Calculated properties

formula; case; functional; remark; E_vac − E_CBM [eV]
WSTe; ultrathin sheet, two monolayers stacked with a 180° twist, sulfur above tungsten; PBE+D3(BJ); doubtful; 3.01
bismuth sulfide; ultrathin sheet; rev-vdW-DF2; -; 5.50
MoS2; sheet; HSE06; -; 4.01
WSeTe; ultrathin sheet, bilayer, parallel stacking, Se over W; optB86b-vdW; doubtful; 3.34
PbCl2; sheet, two layers, parallel, Cl over Cl; r²SCAN; -; 4.17
cobalt dioxide; ultrathin sheet, bilayer, 0° twist, O atop O; LDA+U; -; 7.68
SnZnSe2; sheet, two layers, parallel, Se over Zn; HSE03; doubtful; 5.53
WSSe; ultrathin sheet, bilayer, parallel stacking, Se over W; LDA+SOC; doubtful; 5.06